Simulation summary

Crystal	Symmetry	Case	Method	Remark	Result
YbCu2Si2	I4/mmm	(100) surface, 7.8 Å film	DFT (PBEsol)	-	electronic DOS in a window of about ±0.2 eV centered on the Fermi energy 1.193 states/eV per atom
nickel monoselenide (NiSe)	-	thin film exposing the (0001) face, approximately 8 Å thick, with Te on the outermost Se sites	r2SCAN meta-GGA	-	electronic DOS in a window of about ±0.2 eV centered on the Fermi energy 0.771 states/eV per atom
CuNi	R-3m, no. 166	(10-11) facet, thickness t = 8.5 Å	HSE06 hybrid DFT	-	electronic DOS in a window of about ±0.2 eV centered on the Fermi energy 0.264 states/eV per atom; spin polarisation in the vicinity of the Fermi level -14.37 %; largest single-site spin moment (m_max) 0.988 μB
ZrIn2	-	(001) film, about 14 Å thick	LDA (VWN)	-	electronic DOS in a window of about ±0.2 eV centered on the Fermi energy 0.408 states/eV per atom
CrTa2S5Se	Cm, no. 8	2D sheet, thickness of 2 layers	r2SCAN meta-GGA	-	electronic DOS in a window of about ±0.2 eV centered on the Fermi energy 0.362 states/eV per atom; spin polarisation in the vicinity of the Fermi level -100 %; largest single-site spin moment (m_max) 2.265 μB
AgZn4	Immm	-	WC	-	electronic DOS in a window of about ±0.2 eV centered on the Fermi energy 0.244 states/eV per atom
SrPdIn	Pnma	(001) surface, 16.9 Å film	vdW-DF3-opt2	-	electronic DOS in a window of about ±0.2 eV centered on the Fermi energy 0.604 states/eV per atom
IrLaGe2	-	thin film exposing the (001) face, approximately 9 Å thick, with Cu on the outermost Ir sites	BLYP	-	electronic DOS in a window of about ±0.2 eV centered on the Fermi energy 0.529 states/eV per atom
Mo3Nb5	P4/mmm, no. 123	(110) facet, thickness t = 6.8 Å	HSE06 hybrid DFT	doubtful	electronic DOS in a window of about ±0.2 eV centered on the Fermi energy 0.760 states/eV per atom
MoW2Nb2	Fmm2, no. 42	-	vdW-DF3-opt2	-	electronic DOS in a window of about ±0.2 eV centered on the Fermi energy 0.549 states/eV per atom
ScY4La4	I4/mmm, no. 139	(101) facet, thickness t = 9.1 Å	vdW-DF3-opt1	-	electronic DOS in a window of about ±0.2 eV centered on the Fermi energy 2.061 states/eV per atom
Si5C3	P3m1, no. 156	(11-20) facet, thickness t = 7.9 Å	HSE06 hybrid DFT	-	electronic DOS in a window of about ±0.2 eV centered on the Fermi energy 0.193 states/eV per atom